DFT results

| formula | system | functional | remark | result |
|---|---|---|---|---|
| amorphous InGaZnO4 of low density (5.24 g/cm³) | O atom (bonded to 1 In and 2 Ga at 1.79 to 2.26 Å), defect-free, quenched sample 3 | HSE06 on r2SCAN geometries | such values missed their lab check; a learned potential made the glass | ¹⁷O C_Q -5.58 MHz |
| amorphous In-Ga-Zn oxide (In:Ga:Zn = 2:1:1) | O atom (of a hydroxyl; neighbours Ga at 1.92 Å (which has 5 O), Zn at 2.03 Å (5 O), In at 2.35 Å (4 O); H at 0.975 Å; 0.98 Å from the defect) at interstitial H (charge -1; as a hydroxyl; nearest metals Ga at 2.4 Å, Zn at 2.6 Å, Ga at 2.6 Å, Ga at 2.6 Å and In at 2.9 Å) | LAK on r2SCAN geometries | such values missed their lab check; a learned potential made the glass; the structure isn't a minimum in HSE06; metals trap two of the electrons, and in HSE06 such forms are almost never as stable as charge +1; includes a lasting rearrangement of the glass | ¹⁷O C_Q -6.24 MHz; electric field gradient asymmetry parameter 0.40 |